Simulation summary

Compound & Functional & Remark & Result \\
\hline
glassy Si$_{0.45}$Ba$_{0.29}$Al$_{0.17}$B$_{0.09}$O$_{1.58}$ & r2SCAN with HSE06's shift & a learned potential made the glass & calculated E$_{g}$ (Tauc) 6.29 eV; refractive index n at λ = 633 nm 1.610 \\
glassy As$_{20}$Sb$_{6}$Se$_{74}$ & r2SCAN with HSE06's shift & a learned potential made the glass & refractive index n at λ = 1550 nm 2.833 \\
glassy Si–B–N–H (30 at.% Si, 7 at.% B, 31 at.% N and 32 at.% H, ρ = 2.419 g/cm³) & r2SCAN+rVV10 & a learned potential made the glass & Young's modulus E 141 GPa; avg. bond length 1.744 Å; formation energy per atom -0.562 eV/atom; hydrostatic pressure 4.2 GPa \\
amorphous Ge37As6Se37Te20 & r2SCAN+rVV10 & a learned potential made the glass & gravimetric density 4.830 g/cm^3; Young's modulus E 22.3 GPa; average coordination number Z 2.80; avg. bond length 2.500 Å; formation energy per atom -0.0768 eV/atom \\
glassy Ag$_{21}$Ge$_{23}$S$_{30}$Te$_{26}$ & r2SCAN with HSE06's shift & a learned potential made the glass; this method failed a lab check: Tauc gap, between like materials & calculated E$_{g}$ (Tauc) 0.830 eV \\
glassy Si–C (60 at.% Si and 40 at.% C, ρ = 2.644 g/cm³) & r2SCAN+rVV10 & a learned potential made the glass & Young's modulus E 218 GPa; avg. bond length 2.020 Å; formation energy per atom 0.214 eV/atom; hydrostatic pressure -6.8 GPa \\
glassy Si$_{0.95}$Al$_{0.05}$O$_{x}$N$_{y}$ (N/(N+O) = 0.95) & r2SCAN+rVV10 & a learned potential made the glass & gravimetric density 3.051 g/cm^3; Young's modulus E 257 GPa; average cation coordination 4.04; avg. bond length 1.744 Å; formation energy per atom -1.16 eV/atom \\
glassy Si$_{0.85}$Al$_{0.1}$Mg$_{0.05}$O$_{1.9}$ & r²SCAN & a learned potential made the glass & formation energy per atom -2.92 eV/atom \\
glassy Zr$_{0.41}$Si$_{0.29}$Hf$_{0.25}$Ti$_{0.05}$O$_{2}$ & r2SCAN+rVV10 & a learned potential made the glass & gravimetric density 5.413 g/cm^3; Young's modulus E 106 GPa; average cation coordination 5.53; avg. bond length 2.003 Å; formation energy per atom -3.42 eV/atom \\
melt-quenched amorphous Al$_{30}$Cu$_{5}$Zr$_{65}$ & r²SCAN & a learned potential made the glass & gravimetric density 5.688 g/cm^3; average coordination number Z 12.1; avg. bond length 3.072 Å; formation energy per atom -0.201 eV/atom \\
glassy Zr$_{0.45}$Ti$_{0.3}$Bi$_{0.2}$Hf$_{0.05}$O$_{1.9}$ & r2SCAN+rVV10 & a learned potential made the glass & gravimetric density 5.998 g/cm^3; Young's modulus E 110 GPa; average cation coordination 6.04; avg. bond length 2.117 Å; formation energy per atom -3.15 eV/atom \\
glassy As$_{46}$Ge$_{24}$Te$_{30}$ & r2SCAN with HSE06's shift & a learned potential made the glass & refractive index n at λ = 1550 nm 4.209 \\
amorphous Si50B44Li6 oxide & r2SCAN+rVV10 & a learned potential made the glass & gravimetric density 2.084 g/cm^3; Young's modulus E 45.0 GPa; average cation coordination 3.57; avg. bond length 1.549 Å; formation energy per atom -2.76 eV/atom \\
amorphous Sb30Ge15As5Se50 & r2SCAN with HSE06's shift & a learned potential made the glass & refractive index n at λ = 1550 nm 3.439 \\
amorphous Si77Mg16B7 oxide & r²SCAN & a learned potential made the glass & static k value 4.72 \\
glassy Ag$_{18}$Ge$_{20}$S$_{62}$ & r2SCAN with HSE06's shift & a learned potential made the glass; this method failed a lab check: Tauc gap, between like materials & calculated E$_{g}$ (Tauc) 1.86 eV \\
melt-quenched amorphous B$_{10}$Co$_{45}$Fe$_{45}$ & r²SCAN & a learned potential made the glass & gravimetric density 8.049 g/cm^3; average coordination number Z 12.5; avg. bond length 2.499 Å; formation energy per atom 0.0414 eV/atom \\
glassy Ge$_{20}$Sb$_{28}$Se$_{47}$Te$_{5}$ & r2SCAN with HSE06's shift & a learned potential made the glass & refractive index n at λ = 1550 nm 3.570 \\
glassy Al$_{0.405}$Y$_{0.36}$Si$_{0.145}$Ti$_{0.09}$O$_{1.618}$ & a learned potential & - & specific mass 3.828 g/cm^3; number density 78.18 atoms/nm³; mean coordination of the cations 5.241 \\
glassy Bi$_{0.5}$Ta$_{0.5}$O$_{2}$ & r2SCAN with HSE06's shift & a learned potential made the glass & calculated E$_{g}$ (Tauc) 4.06 eV; refractive index n at λ = 633 nm 2.242 \\
glassy Si$_{0.64}$C$_{0.3}$N$_{0.06}$ (ρ = 2.650 g/cm³) & r2SCAN+rVV10 & a learned potential made the glass & Young's modulus E 203 GPa; avg. bond length 2.047 Å; formation energy per atom 0.101 eV/atom; hydrostatic pressure -4.9 GPa \\
amorphous Sb35Ge16Se49 & r2SCAN with HSE06's shift & a learned potential made the glass & refractive index n at λ = 1550 nm 3.884 \\
glassy Si$_{0.7}$P$_{0.3}$O$_{2.15}$ & r2SCAN with HSE06's shift & a learned potential made the glass & calculated E$_{g}$ (Tauc) 7.81 eV; refractive index n at λ = 633 nm 1.502 \\
glassy Zn$_{0.51}$W$_{0.2}$Si$_{0.19}$Sn$_{0.1}$O$_{1.69}$ & r2SCAN+rVV10 & a learned potential made the glass & gravimetric density 5.352 g/cm^3; Young's modulus E 64.6 GPa; average cation coordination 4.58; avg. bond length 1.901 Å; formation energy per atom -2.09 eV/atom \\